Computed values

With TM, we obtain for Hf4Te7S [P3m1, no. 156] (remark: doubtful: it includes the strain energy of another functional's geometry) an energy of mixing from HfS2 and HfTe2 in the P-3m1 structure of 9.309 meV/atom.
Calculations on Hf4Te5S3 [Cm] with r²SCAN+D3(BJ)-ATM (remark: doubtful: it includes the strain energy of another functional's geometry) yield an energy of mixing from HfS2 and HfTe2 in the P-3m1 structure of 23.93 meV/atom.